Calculated properties

monoclinic AsSeI (space group #12) | rVV10 | hole mass (harmonic mean over directions): 0.677 m_e | shear modulus (Hill average): 7.80 GPa | Young's modulus (Hill average): 21.11 GPa | Poisson's ratio (Hill average): 0.353
rock salt rubidium fluoride (space group #225), -1% [001] uniaxial strain | GGA-PBEsol (remark: doubtful) | hole mass (harmonic mean over directions): 2.571 m_e
SiI3 (space group R-3) | rev-vdW-DF2 | hole mass (harmonic mean over directions): 1.256 m_e | shear modulus (Hill average): 5.65 GPa | Young's modulus (Hill average): 13.88 GPa | elastic constant C11: 19.29 GPa | elastic constant C12: 4.93 GPa
rhombohedral Cd5Zn2Se7 (space group #160), (0001) in-plane biaxial strain of +1.5% | r2SCAN meta-GGA | hole mass (harmonic mean over directions): 0.271 m_e | energy relative to the unstrained cell: 3.089 meV/atom | mean in-plane stress, positive in tension: 1.330 GPa
C6H16O14 (space group P-1), -1.5% biaxial strain in the (001) plane, other dimensions held | r2SCAN+D3(BJ) | hole mass (harmonic mean over directions): 1.757 m_e | mean in-plane stress, positive in tension: -1.336 GPa
tetragonal MgPb4S3Se2 (space group #139) | GGA-PBEsol (remark: doubtful) | hole mass (harmonic mean over directions): 0.158 m_e
scheelite-type yttrium vanadate (space group #88), (100) in-plane biaxial strain of -2.4% | OFR2 (remark: doubtful) | hole mass (harmonic mean over directions): 2.052 m_e
rhombohedral RbAgF6 (space group #148) | GGA-PBEsol (remark: doubtful: two programs disagree under PBEsol) | hole mass (harmonic mean over directions): 4.733 m_e